{"compound": "amorphous ternary oxide containing gallium and zinc in a mole ratio of 1 to 5", "system": "O atom (neighbours Zn at 1.91 Å (which has 4 O), Zn at 1.98 Å (4 O), Zn at 1.98 Å (4 O), Zn at 2.04 Å (4 O)), defect-free, melt-quenched sample 4, broadened by 1 eV, energy scale aligned to the experimental peak of ZnO", "method": "LAK with a full core hole on r2SCAN geometries", "remark": "not checked against measurements; a learned potential made the glass", "O K-edge XANES peak height (absolute cross section, peak 1 of 3) [Mb]": 0.86, "O K-edge XAS intensity at the top of peak 2 of 3 (as a cross section) [Mb]": 0.92, "O K-edge XANES intensity at the top of peak 3 of 3 (as a cross section) [Mb]": 0.42}
{"compound": "perovskite SrTiO3 with 1 Bi for Sr and 1 Na for Sr in 8 formula units", "system": "lowest arrangement found, stress-free, space group P1, pseudocubic axes a ≤ b ≤ c", "method": "PBEsol on r2SCAN+rVV10 geometries", "remark": "not checked against measurements; functionals give different space groups", "site-averaged aa component of the O Born effective charge tensor [e]": -3.22, "mean oxygen dynamical effective charge along the b axis [e]": -3.16, "average Born effective charge of O along the c axis [e]": -2.97}
{"compound": "wurtzite ZnS with 8.33% Mg on the cation sublattice", "system": "zero pressure, one Zn44Mg4S48 SQS", "method": "r2SCAN+rVV10", "remark": "the same calculation in HSE06 missed its lab check", "calculated band gap (counting any defect levels) [eV]": 2.87}
{"compound": "SiH2I2(a) → SiHI2(a) + H(a) on Si-terminated TaSi2(10-12) predosed to a coverage of 7.9 Br atoms/nm²", "system": "surface cell area 1.53 nm²", "method": "harmonic transition-state theory on rev-vdW-DF2", "remark": "this method missed its lab check on clean surfaces' barriers; the layer has a lower arrangement that the search missed; the surface itself rearranges; the layer rearranges into a higher form than its reference, and a lower one may exist; may include a further rebuilding of the surface; the barrier may be far too high, as the top wasn't joined to the reactant; no saddle, as the path falls straight to the products", "log10(s_r) at 300 °C, with s_r the reactive sticking coefficient without blocking by the layer": -18.7}
{"compound": "Ti substituting for Si, plus added H, near the interface of the HfO2/SiO2 stack on Si0.75Ge0.25(001) strained to Si", "system": "Si0.75Ge0.25 side, 3.2 Å from interface 1, i.e. the upper (001) face of Si0.75Ge0.25 meeting SiO2", "method": "hybrid DFT (HSE06)", "remark": "one site in one model; the passivant doesn't stay bonded at the defect; includes a wider rearrangement of the stack; not checked against measurements", "energy required to remove the H atom to a free neutral atom at fixed defect charge 0 [eV]": 2.15, "H BE w.r.t. isolated atom (Fermi level at Si0.75Ge0.25 VB maximum, positive = bound) [eV]": 2.42}
{"compound": "orthorhombic (Pca2_1) Hf0.5Zr0.5O2(001) ferroelectric capacitor with W(110) electrodes at zero bias", "system": "8 cation planes thick, ordered alloy, bcc W strained to fit the film, abrupt single-domain model, polarization counted from cubic fluorite, with V in place of all the outermost cations and 1/2 O added for each outermost cation at its top interface, polarized toward the top interface", "method": "r2SCAN+rVV10", "remark": "the same calculation in HSE06 missed its lab check; sensitive to spin", "electron SBH at the interface on the tail side of the polarization vector [eV]": 1.63, "φ_Bn at the interface where P points from the film into the electrode [eV]": 2.54, "Schottky barrier for holes Φ_Bp (P away from the contact) [eV]": 3.00, "hole SBH at the interface on the head side of the polarization vector [eV]": 2.10}
{"compound": "ZrO2, polar orthorhombic Pca21 structure, O sublattice 3.12% vacant with no charge compensation", "system": "Zr32O62 supercell of a (111) film at -2% biaxial strain, uniform switching path through Pbcm with oxygen crossing the cation planes", "method": "r2SCAN+rVV10", "mean anion travel with respect to the cation sublattice [Å]": 0.646, "effective anion charge averaged over the switching path [e]": -2.02}
{"compound": "Hf0.5Zr0.5O2 (polar orthorhombic Pca2₁) doped with Y on 12.5% of the cation sublattice and charge-balanced by vacancies on 3.12% of O sites", "system": "epitaxial constraint: polar phase (111), biaxial strain 0%, orientation of lowest energy for this phase, 1 SQS, Hf14Zr14Y4O62", "method": "r2SCAN+rVV10", "effective coordination number of O": 3.4, "mean bond length around O [Å]": 2.146}
{"compound": "bare hexagonal La2O3(0001)", "system": "etch step *OH + *OH → *O + H2O(g) (H2O forming from OH and a neighbouring OH; once the site has reacted with 2 HBr), 1.20 nm² surface cell", "method": "HSE06-D3(BJ)//r2SCAN+rVV10", "calculated thin-slab band gap including surface states at the transition state [eV]": 5.12, "calculated electronic band gap of the thin slab model at the end of the step, including surface states, with any evolved gas removed [eV]": 5.07, "vacuum-aligned highest occupied level of the product slab, free of gaseous products [eV]": -7.09, "vacuum-referenced energy of the slab's lowest unoccupied state after reaction and desorption of any volatile product [eV]": -2.01}
{"compound": "CH3N(CH3)CH2CH2NCH2 on Al-terminated Ni2Al3(10-11)", "method": "rev-vdW-DF2", "shortest C-Al distance (adsorbate C, surface Al) [Å]": 2.10, "shortest N-Al distance (adsorbate N, surface Al) [Å]": 1.98, "length of the longest C-N bond within the adsorbed species [Å]": 1.51, "length of the C–C bond in the adsorbed state [Å]": 1.54}
{"compound": "interstitial H near the HfO2–GaAs(001) interface (Ga-terminated GaAs)", "system": "0.1 Å into the amorphous HfO2 from interface 2, the lower cation-terminated (001) face of GaAs against HfO2, bonded to 1 O at charge +1, bonded to 1 Ga + 1 Hf at charge -1", "method": "hybrid DFT (HSE06)", "remark": "one site in one model; the H stays a proton, with its electrons on the stack's own atoms; this method missed its lab check", "isotropic part of the 69Ga hyperfine tensor at the atom with the largest spin, charge state 0 [MHz]": 1755.9}
{"compound": "clean gold (111) surface", "system": "ordered monolayer of the alcohol C4H10O (R-OH → RO* + ½ H2, R = butyl), coverage 5.49 molecules nm⁻², 2 per surface cell", "method": "rev-vdW-DF2", "remark": "this kind of calculation missed its lab check; such tilts were far too large; without the herringbone reconstruction", "average tilt of the tails away from the perpendicular to the surface [°]": 28}
{"compound": "rutile TiO2 with 1 Sc for Ti and 1 Cl for O in 16 formula units", "system": "lowest arrangement found, stress-free, space group Cm, the ideal rutile cell's axes a ≤ b, single domain at 0 K and fixed strain", "method": "DFT (LDA)", "remark": "the same calculation in r2SCAN+rVV10 missed its lab check; the rutile cell can't hold a distortion that may lower it; the cell is polar, so this may be a frozen ferroelectric's response; undoped rutile TiO2 comes out much too soft", "c-axis relative permittivity between −1 and +1 MV/cm": 157, "ΔP_c at 1 MV/cm (E ∥ c, stiffer sense) [μC cm⁻²]": 13.52, "stored energy per unit volume at 1 MV/cm applied along c in the stiffer sense [J/cm³]": 6.60, "change in c-axis polarization on applying 1 MV/cm along c with the softer polarity [μC cm⁻²]": 14.14, "stored energy density at 1 MV/cm along c (softer field polarity) [J/cm³]": 6.99}
{"compound": "initially bare Cu(110), then modified (added N: 11.2 per nm²)", "system": "recoil ejection of N from the surface, kick along the outward normal to the N atom, which has 4 N-Cu bonds to the surface and is outermost, 0.72 nm² cell at 0 K, one trajectory after a recoil of 6.331 eV", "method": "r2SCAN molecular dynamics", "attractive force drawing N back to the surface after 82.36 fs [eV/Å]": 0.09}
{"compound": "SiH3N(CH3)2* → SiH2N(CH3)2* + H* on the Ni-terminated δ-Ni2Si(100) surface (b < a < c setting) with 5.7 Cl/nm² preadsorbed", "system": "surface cell area 1.05 nm²", "method": "harmonic transition-state theory on optB88-vdW//rev-vdW-DF2", "remark": "the same calculation in rev-vdW-DF2 missed its lab check on clean surfaces' barriers; the layer rearranges into a higher form than its reference, and a lower one may exist; it may split as it lands; may be too fast, as any rise to the separated fragments isn't counted", "base-10 logarithm of the forward reaction rate constant in s⁻¹ at 200 °C": 12.6, "base-10 logarithm of the forward reaction rate constant in s⁻¹ at 300 °C": 12.6, "base-10 logarithm of the forward reaction rate constant in s⁻¹ at 400 °C": 12.6}
{"compound": "zircon-type hafnium silicate", "system": "N replacing O, total magnetic moment 1 μB for q = +2 and 0 μB for q = +1, metastable configuration at q = +1", "method": "HISS", "remark": "one charge is never the lowest (negative U); the same atoms are lower as another defect", "generalised configuration coordinate offset ΔQ between the +2 and +1 charge states [amu^½ Å]": 2.28, "largest atomic displacement between the +2 and +1 charge states [Å]": 0.11}
{"compound": "silver at the coincidence-lattice interface of iridium (111) with the titanium-terminated (111) face of TiN", "system": "interfacial solute density of one atom per 1.02 nm², 16:13 surface cells in coincidence at 13.9°, TiN side strained by 0.8% and 0.8%", "method": "RPBE", "remark": "the same calculation in r2SCAN missed its lab check; an idealized interface, with no sites tried inside the TiN; the conductor would break within itself first", "change in ideal work of separation per segregant atom, Rice-Wang thermodynamic model, segregant on the TiN fracture surface (negative if embrittling) [eV]": -1.66}
{"compound": "cubic nickel monoaluminide (NiAl)", "space_group": "Pm-3m", "system": "random substitution of aluminum by niobium, 6% of Al sites or 2.8 defects per 100 total sites, initial magnetic moments parallel", "method": "r2SCAN on PBEsol geometries", "remark": "this functional tends to overestimate metals' moments", "density of states at the Fermi level [states/(eV atom)]": 0.40}
{"compound": "amorphous In-Ga-Zn oxide (In:Ga:Zn = 2:1:2)", "system": "O atom (bonded to 1 In, 1 Ga and 1 Zn; 3.84 Å from the defect) at an O vacancy with one H 3.5 Å away (charge -1; as H on metal; the missing O was bonded to 1 In, 1 Ga and 1 Zn; the metals nearest to the vacant site are Zn at 1.7 Å, In at 1.9 Å, In at 2.4 Å, Zn at 3.3 Å and In at 3.4 Å)", "method": "DFT (r2SCAN)", "remark": "such values missed their lab check; a learned potential made the glass; it may ionize in a larger cell; metals trap two of the electrons, and in HSE06 such forms are almost never as stable as charge +1", "¹⁷O quadrupolar coupling constant C_Q [MHz]": 5.34, "asymmetry parameter of the nuclear quadrupole interaction": 0.38}
{"compound": "reaction CH3* → CH2* + H* on Al-terminated Al3Ti(110) precovered with 8.6 CH3 per nm²", "system": "surface cell area 1.4 nm²", "method": "r2SCAN+rVV10//rev-vdW-DF2", "remark": "the same calculation in rev-vdW-DF2 missed its lab check on clean surfaces' barriers; the surface itself rearranges; the layer rearranges into a lower form than its reference; an adsorbed state may be short-lived; the layer has a lower arrangement that the search missed; the layer is metastable; only an estimate, as no saddle converged", "reverse activation energy relative to the separately adsorbed products [eV]": 1.35}
{"compound": "4H-silicon carbide", "system": "F interstitial paired with Sc replacing Si, 4H polytype, charge +1, spin 1/2, on the quasi-cubic site of Si, about Cs symmetry, nucleus: Si with 4 C at 1.84 to 1.97 Å and 1 Sc at 2.60 Å, 1.88 Å from the atom with the most spin", "method": "r2SCAN on HSE06 geometries", "remark": "the isotropic part lacks core polarization", "²⁹Si isotropic hyperfine coupling constant [MHz]": 18.7, "anisotropic ²⁹Si hyperfine constant b (A∥ = a + 2b) [MHz]": -1.03}
{"compound": "monoclinic ZrO2", "space_group": "P21/c", "system": "Al on Zr's site next to C on O's site, charge +2, spin 1/2, on the O site with 3 Zr at a mean 2.09 Å, about C1 symmetry, nucleus: O with 1 C at 1.38 Å and 2 Zr at 2.13 to 2.19 Å, 1.38 Å from the atom with the most spin", "method": "hybrid DFT (HSE06)", "oxygen-17 hyperfine interaction tensor eigenvalue closest to zero [MHz]": 4.09, "¹⁷O HFC principal value A_ii (second largest in magnitude) [MHz]": 5.82, "¹⁷O HFC principal value A_ii (greatest in magnitude) [MHz]": -27.5, "core-polarization contribution to the ¹⁷O isotropic hyperfine coupling constant [MHz]": 6.91}
{"compound": "hexagonal titanium diboride (TiB2)", "space_group": "P6/mmm", "system": "Cr dissolved, chemical-potential range limited by precipitation of the pure elements or by vacancies forming spontaneously, without other compounds as competing phases", "method": "PBEsol on r2SCAN geometries", "remark": "not checked against measurements; may not be converged with the cell's size; this route is in doubt", "equilibrium activation energy for diffusion by the interstitial mechanism, relative to its most stable site (Ti-rich limit) [eV]": 7.32, "equilibrium activation energy for diffusion by the interstitial mechanism, relative to its most stable site (B-rich limit) [eV]": 10.71}
{"compound": "hydroxylated β-Ga2O3(010), with 5.8 terminal OH and 5.8 bridging OH per nm²", "system": "reaction O-H* + Sn(NMe2)4 → O-Sn(NMe2)3* + HNMe2 (first ligand exchange), 1.37 nm² cell", "method": "r2SCAN+rVV10", "E_HOMO − E_vac of the slab before the reaction step [eV]": -6.92, "lowest unoccupied eigenvalue of the slab prior to the step (E_vac = 0) [eV]": -3.52, "change in outward dipole moment per cell from the initial surface to the transition state [e Å]": 0.14}